According to r²SCAN on r²SCAN+rVV10 geometries, an unsupported 7-cation-layer slab model of the (0001) surface of α-Al<sub>2</sub>O<sub>3</sub> (corundum, R-3c) (indexed on a 4.8 × 4.8 × 13.0 Å cell, 2×2 cell, bare, doped with 1 Y for Al per 78 Å² cell, dopants in the second cation layer) (remark: the same calculation in r2SCAN+rVV10 missed its lab check) has an yttrium segregation energy with respect to the slab center (negative values favor segregation) of -0.166 eV per Y. According to r²SCAN on r²SCAN+rVV10 geometries, a free-standing Hf<sub>0.5</sub>Zr<sub>0.5</sub>O<sub>2</sub> slab (parent phase: polar orthorhombic Pca21, orientation: (100), cation layers: 6) (polar axis c, Hf and Zr in alternate planes, 1×2 cell, bare, doped with 2 Y for Hf and 1 O vacancy per 51 Å² cell, dopants in the outermost cation layer at the face with the lower vacuum level before doping) (remark: the same calculation in r2SCAN+rVV10 missed its lab check; the doped film is only metastable; the doped film is only metastable with the dopants in the middle) has an yttrium segregation energy with respect to the slab center (negative values favor segregation) of -0.434 eV per Y.